[RPBE//rev-vdW-DF2] decomposition of adsorbed Mo(C2H5)Cl3 to adsorbed MoCl3 and adsorbed C2H5 on the Mo(110) surface (remark: a bond is so stretched that an adsorbate may be little more than its pieces; only an estimate, as no saddle converged): barrier height from the adsorbed reactant to the transition state = 0.29 eV
[r2SCAN+rVV10//rev-vdW-DF2] SiH3SiH2SiH2(a) → SiH2SiH2(a) + SiH3(a) at the Si-terminated NbSi2(10-12) surface (remark: the same calculation in rev-vdW-DF2 missed its lab check): barrier height from the adsorbed reactant to the transition state = 0.27 eV
[rev-vdW-DF2] MoO(NH2)Cl4* → MoOCl4* + NH2* on the Mo/N-terminated β-Mo2N(001) surface (remark: this method missed its lab check; the barrier may be too low, as DFT didn't follow the whole path): barrier height from the adsorbed reactant to the transition state = 0.42 eV
[RPBE//rev-vdW-DF2] decomposition of adsorbed Rh(CH2CHCH2)3 to adsorbed Rh(CH2CHCH2)2 and adsorbed CH2CHCH2 on the Rh(111) surface (remark: it probably has a faster way to split; the saddle is mainly another motion than the bond's breaking; the reactant is unbound in this method, so this means little): barrier height from the adsorbed reactant to the transition state = 0.64 eV
[optB88-vdW//rev-vdW-DF2] elementary step Al(N(CH3)2)(Cp)* → Al(Cp)* + N(CH3)2* on the Al/Sc termination of Al3Sc(111) (remark: the same calculation in rev-vdW-DF2 missed its lab check): barrier height from the adsorbed reactant to the transition state = 0.73 eV
[rev-vdW-DF2] AlH(N(CH3)3)* decomposition to AlH* and N(CH3)3* over Ru(0001) (remark: this method missed its lab check): barrier height from the adsorbed reactant to the transition state = 1.26 eV
[RPBE//rev-vdW-DF2] reaction Ta(N(CH3)2)5(NH2)* → Ta(N(CH3)2)5(NH)* + H* on N-terminated ε-TaN(10-11): barrier height from the adsorbed reactant to the transition state = 0.87 eV
[RPBE//rev-vdW-DF2] dissociation of adsorbed CNH into CN* and H* on Al-terminated Al3Ti(110): barrier height from the adsorbed reactant to the transition state = 1.19 eV
[optB88-vdW//rev-vdW-DF2] reaction Sc(Cp)* → Sc(cyclo[CCHCHCHCH])* + H* on Sc/Si-terminated ScSi(010) (axes c < a < b) (remark: the same calculation in rev-vdW-DF2 missed its lab check; the program warned about an electronic state): barrier height from the adsorbed reactant to the transition state = 0.86 eV
[r2SCAN+rVV10//rev-vdW-DF2] CNH* → CN* + H* on the Si-terminated tetragonal WSi2(112) surface (remark: the same calculation in rev-vdW-DF2 missed its lab check; the surface itself rearranges): barrier height from the adsorbed reactant to the transition state = 1.24 eV
[r2SCAN+rVV10//rev-vdW-DF2] HCHO* → CH2* + O* on Al/Co-terminated CoAl(110) (remark: the same calculation in rev-vdW-DF2 missed its lab check; the slab's lower magnetic state isn't used): barrier height from the adsorbed reactant to the transition state = 0.64 eV, transition-state energy referenced to the vapour-phase reactant = -1.46 eV
[r2SCAN+rVV10//rev-vdW-DF2] SiCH2CHCH2* → CH2CHCH2* + Si* step on the Ni-terminated δ-Ni2Si(100) slab (axes b < a < c) (remark: the same calculation in rev-vdW-DF2 missed its lab check): barrier height from the adsorbed reactant to the transition state = 1.13 eV